{"formula": "carbon–chromium neutral-atom pair in isolation", "case": "for the lowest-energy unrestricted determinant found", "xc": "scalar-relativistic LDA", "remark": "unlike r2SCAN's", "net number of unpaired spins at a separation of 0.5 Å": 0.00, "net number of unpaired spins at a separation of 0.7 Å": 2, "net number of unpaired spins at a separation of 0.8 Å": 2}
{"formula": "an isolated pair of neutral Te and I atoms", "case": "lowest electronic state found, spin-unrestricted", "xc": "scalar-relativistic ωB97M-V", "remark": "unlike r2SCAN's", "net number of unpaired spins at a separation of 0.35 Å": 1, "net number of unpaired spins at a separation of 0.9 Å": 3}
{"formula": "an isolated pair of neutral Kr and Sr atoms", "case": "lowest electronic state found, spin-unrestricted", "xc": "scalar-relativistic ωB97M-V", "remark": "unlike r2SCAN's", "net number of unpaired spins at a separation of 1 Å": 0.00, "net number of unpaired spins at a separation of 1.2 Å": 2, "net number of unpaired spins at a separation of 1.3 Å": 2}
{"formula": "titanium–lanthanum neutral-atom pair in isolation", "case": "for the lowest-energy unrestricted determinant found", "xc": "scalar-relativistic ωB97M-V", "remark": "unlike r2SCAN's", "net number of unpaired spins at a separation of 1.5 Å": 1, "net number of unpaired spins at a separation of 2.2 Å": 1}
{"formula": "an isolated pair of neutral He and Re atoms", "case": "lowest electronic state found, spin-unrestricted", "xc": "scalar-relativistic r2SCAN", "net number of unpaired spins at a separation of 0.35 Å": 3, "net number of unpaired spins at a separation of 0.4 Å": 3, "net number of unpaired spins at a separation of 0.45 Å": 3, "net number of unpaired spins at a separation of 0.5 Å": 1, "net number of unpaired spins at a separation of 0.6 Å": 1, "net number of unpaired spins at a separation of 0.7 Å": 1}
{"formula": "scandium–iodine neutral-atom pair in isolation", "case": "for the lowest-energy unrestricted determinant found", "xc": "scalar-relativistic CCSD(T)", "remark": "less sure, as one determinant describes the pair poorly; unlike r2SCAN's", "net number of unpaired spins at a separation of 2.4 Å": 0.00}
{"formula": "helium–xenon neutral-atom pair in isolation", "case": "for the lowest-energy unrestricted determinant found", "xc": "scalar-relativistic PBE0", "remark": "unlike r2SCAN's", "net number of unpaired spins at a separation of 0.125 Å": 0.00}
{"formula": "isolated system of two neutral gallium atoms", "case": "for the lowest-energy unrestricted determinant found", "xc": "scalar-relativistic Hartree-Fock", "remark": "unlike r2SCAN's", "net number of unpaired spins at a separation of 0.5 Å": 2, "net number of unpaired spins at a separation of 0.8 Å": 2}